Simulation summary

Br8MgSn3 (C222) by r2SCAN+rVV10 => hole effective mass along the c axis 0.14 m₀, hole mass along the a-axis 0.15 m₀, hole effective mass along the b axis 7.2 m₀
AmKNaO5Ta (P4/nmm) by r²SCAN => hole effective mass in the ab plane 12 m₀
Cu3Mo4O12 (R-3) by r2SCAN+U => hole effective mass in the ab plane 1.8 m₀, hole effective mass along the c axis 0.32 m₀
C7H16AgB11N4 (P-1) by r2SCAN+rVV10 => m* of holes at 17° from the a-axis 14 m₀, hole effective mass at 9° from the c axis 48 m₀